orthorhombic calcium ferrate(IV)
functional: r2SCAN meta-GGA
lead of the lowest order, collinear or not, over parallel spins: 0.0 meV per magnetic atom